First-principles data

1. amorphous SiO2 with 1.4 free OH per nm², etch step (*O)Si(OH)3 + H2O(g) + H2O(g) → *OH + H2O(g) + Si(OH)4(g) (H2O breaking the last Si-O back bond, with a second H2O as the proton's relay; once the site has reacted with 2 H2O), at the Si that starts bonded to O at 1.62, O at 1.63, O at 1.63 and O at 1.64 Å, whose 1.64 Å bond breaks, 1.45 nm² cell: rev-vdW-DF2//r²SCAN+rVV10 (remark: r2SCAN+rVV10 missed its lab check on barriers; a higher saddle may lie on the way; one patch of a glass that a learned potential made; one site of one small amorphous model; the barrier may be largely the molecule's release from another site; the surface is metastable, as it has a lower form) activation barrier (from the adsorbed state) 2.10 eV, transition-state energy (relative to the separated reactants) -0.08 eV, reverse barrier (from the adsorbed products) 0.70 eV, overall barrier (largest rise from any state to a later one, desorption included) 3.03 eV